Q: What does r2SCAN give for an O atom (bonded to 2 In, 1 Ga and 1 Zn; 2.78 Å from the defect) at an O vacancy holding one H (charge -1; as H on metal; the missing O was bonded to 1 In and 3 Zn; nearest metals In at 1.6 Å, In at 1.8 Å, Zn at 2.0 Å, Zn at 3.6 Å and In at 3.9 Å) in amorphous phase of InGaZnO₄ (270 K/ps quench) (remark: not checked against measurements; a learned potential made the glass; metals trap two of the electrons, and in HSE06 such forms are almost never as stable as charge +1; includes a lasting rearrangement of the glass; without the cell's charged background, about 0.2 eV higher per unit of positive charge; with the core hole its sign may differ)?
A: The initial-state O 1s core-level binding energy shift relative to the O average in the defect-free film is 0.27 eV and the initial-state ΔBE(O 1s) vs. the same atom without the defect is 0.27 eV.

Q: What does PBEsol on HSE06 geometries give for As replacing Si (As(Si)) in α-quartz silicon dioxide in P3₂21, #154 (charge 0, spin 1/2, about C2 symmetry, nucleus: Si with 4 O at 1.61 to 1.62 Å, 3.09 Å from the atom with the most spin, mean of 2 alike) (remark: this charge is never the stable one)?
A: The integrated spin magnetization in the atom's Voronoi volume is 0.005 electrons.

Task: estimate the transition-state theory on rev-vdW-DF2//r2SCAN+rVV10 result for the reaction O-H* + Ru(EtCp)(dmpd) → O-Ru(EtCp)* + Hdmpd (Ru(EtCp)(dmpd) = (2,4-dimethylpentadienyl)(ethylcyclopentadienyl)ruthenium) on amorphous HfO2 with 6.7 OH per nm² (1.19 nm² cell, gas at 10 Pa) (remark: this method missed its lab check on sticking probabilities; one patch of a glass that a learned potential made).
Answer: k_B T² d ln k/dT for the reaction from the adsorbed state at 250 °C 1.25 eV, log10 of the rate constant from the adsorbed state in s⁻¹ at 250 °C -0.1, log10 of the back-reaction rate constant in s⁻¹ at 250 °C 7.1 and log10 of the probability of reaction per gas-surface collision at 250 °C -8.3

Task: estimate the r2SCAN on r2SCAN+rVV10 geometries result for a surface Si atom (bonded to 3 Si, and to In of the adsorbate; level with the adsorbate-free surface's top heavy atom) beside the adsorbed product of the step Si-H* + InMe3 → Si-InMe2* + CH4 on Si(100)-(2×1) with two H atoms per dimer, one at each end (coverage 0.85 × 10¹⁴ cm⁻²) (remark: the product may have lower forms).
Answer: atoms-in-molecules (AIM) charge on Si in the ground state -0.10 e and Bader charge of Si with the core hole (hole charge included) -1.30 e

Q: What does rev-vdW-DF2 give for the reaction Mo(PhEt)2* → Mo(cyclo[C(CHCH3)CHCHCHCHCH])(PhEt)* + H* on Mo(110) precovered with 9.1 NH per nm² (1.75 nm² cell, PhEt: ethylbenzene) (remark: the layer rearranges into a higher form than its reference, and a lower one may exist)?
A: The transition-state C–H bond length for the bond being broken is 1.48 angstrom, the magnitude of the TS imaginary frequency with the slab atoms held fixed is 838 cm-1, the net Bader charge of the adsorbate at the transition state is -1.00 e and the ZPE correction to the forward barrier is -0.29 eV.

Q: What does r2SCAN+rVV10 give for (cyclopentadienyl)tris(dimethylamido)hafnium adsorbed on a full inhibitor layer of 3-hexyne (bound by hexyne → C6H9* + ½ H2; 3.2 per nm²), less one molecule per cell, on bare Ru(0001) (1.57 nm² cell)?
A: The nearest-neighbour distance from the molecule's H to inhibitor C is 2.59 angstrom, the precursor Hf height above the top non-hydrogen atom of the undisturbed layer is 3.5 angstrom and the net Bader charge of the adsorbed molecule is 0.02 e.